crystal & space group & system & functional & remark & result \\
\hline
Tl2LiMnH6 & P-3m1 & at 2 GPa & r²SCAN+SOC & - & density of states within about 0.2 eV of the Fermi energy 0.146 states/eV per atom; maximum spin magnetic moment on a single atom 2.035 μ_B; maximum magnitude of the site-projected orbital moment 0.019 μ_B \\
Ga₅RuU & P4/mmm & applied [110]–[001] shear of +3.6% & DFT-HSE06 & not the ground state & density of states within about 0.2 eV of the Fermi energy 0.321 states/eV per atom; spin polarisation in the vicinity of the Fermi level -17.16 %; maximum spin magnetic moment on a single atom 1.841 μ_B \\
SnW$_3$Ta$_2$ & Cmmm & - & DFT-r2SCAN & - & density of states within about 0.2 eV of the Fermi energy 0.539 states/eV per atom \\
gray tin (elemental tin) & - & [001]–[110] shear strain: +4.5% & WC & - & density of states within about 0.2 eV of the Fermi energy 0.091 states/eV per atom \\
SnPtS2Te2 & P2/m & -1.2% biaxial strain in the (001) plane & DFT (LDA) & - & density of states within about 0.2 eV of the Fermi energy 0.325 states/eV per atom; strain energy E$_s$ 2.018 meV/atom; avg. in-plane stress (+ = tension) -0.993 GPa \\
Hg2SnS2Te & I4/mmm & at 4.5 GPa & DFT-HSE06 & - & density of states within about 0.2 eV of the Fermi energy 0.221 states/eV per atom \\
Co2IrPd & P21/m & - & DFT-r2SCAN & - & density of states within about 0.2 eV of the Fermi energy 0.797 states/eV per atom; spin polarisation in the vicinity of the Fermi level -47.52 %; maximum spin magnetic moment on a single atom 2.156 μ_B \\
V$_2$HfSiC$_4$ & P3m1 & under an applied pressure of 4 GPa & DFT (LDA) & - & density of states within about 0.2 eV of the Fermi energy 0.667 states/eV per atom \\
AlMgYLa & P4mm & lattice fixed to that of LaYAgAl & DFT-r2SCAN & - & density of states within about 0.2 eV of the Fermi energy 0.709 states/eV per atom \\
BiInBa$_2$P & P2$_1$/m & under an applied pressure of 0.5 GPa & v2-sregTM & - & density of states within about 0.2 eV of the Fermi energy 0.462 states/eV per atom \\
Ir7Sn & Fm-3m & +2.4% uniaxial strain along [110], other dimensions held & DFT-HSE06 & - & density of states within about 0.2 eV of the Fermi energy 0.531 states/eV per atom \\
CrPt6Mn & P4/mmm & - & HLE17 & - & density of states within about 0.2 eV of the Fermi energy 1.096 states/eV per atom; spin polarisation in the vicinity of the Fermi level 14.75 %; maximum spin magnetic moment on a single atom 4.322 μ_B \\
GaIn$_4$Sb$_5$ & R-3m & under an applied pressure of 2 GPa & DFT-PBEsol & - & density of states within about 0.2 eV of the Fermi energy 0.551 states/eV per atom \\
Ni$_8$N & Fm-3m & spins antiparallel between neighbouring (001) planes & TASK & - & density of states within about 0.2 eV of the Fermi energy 1.347 states/eV per atom; spin polarisation in the vicinity of the Fermi level -60.47 %; maximum spin magnetic moment on a single atom 0.842 μ_B \\
In$_2$Co & Fm-3m & lattice fixed to that of PdIn$_2$ & LDA+SOC & - & density of states within about 0.2 eV of the Fermi energy 0.911 states/eV per atom; maximum spin magnetic moment on a single atom 0.001 μ_B \\
Ni$_3$Cu$_2$Co$_2$ & R3m & lattice fixed to that of Co$_2$Pd$_2$Ni$_3$ & DFT-PBEsol & - & density of states within about 0.2 eV of the Fermi energy 1.149 states/eV per atom; spin polarisation in the vicinity of the Fermi level -68.71 %; maximum spin magnetic moment on a single atom 1.752 μ_B \\